Calculated properties

We ran r²SCAN on SrCa(O2)2 [C2/m] and found that its formation enthalpy is -2.08 eV per atom.
When Ta2Se [C2/m] is calculated with r²SCAN, the formation enthalpy is -0.48 eV per atom.
When Ni4Na3K3O8 [P1, no. 1] is calculated with r²SCAN+U, the average volume per atom is 15.1 Å3/atom.
When CrB-type ScSi is calculated with r²SCAN, the magnetization M is 0.00 μB per atom.